Calculated properties

Formula; Symmetry; Theory; Remark; Top optical phonon [cm-1]
Cu₃InSb₂; I4/mmm; r2SCAN; without LO-TO splitting; 208